Calculated properties

Zn2Cd2S2SeTe (Aem2, #39); PET-OMat-S (machine-learned potential); volume 26.2 Å³ per atom
Al4ZrHfO10 (Amm2); LDA; computed band gap 4.77 eV
MnCo5Tl6 (Cmmm); optPBE-vdW; density of states within about 0.4 eV of the Fermi level 0.973 states/eV per atom; spin polarisation near the Fermi level -38.94 %; largest spin moment on one atom 3.425 μB
K2BaIrO4 (I-4m2, #119), biaxially strained by +2% in the (001) plane, cell otherwise fixed; M06-SX; magnetic moment 0.00 μB per atom